Simulation summary

HSE06 gives Ta2O5 [No. 65] (at 3 GPa) a distance from Ta to its farthest first-shell neighbor of 2.189 Å and a dilatation ΔV/V of -1.203 %.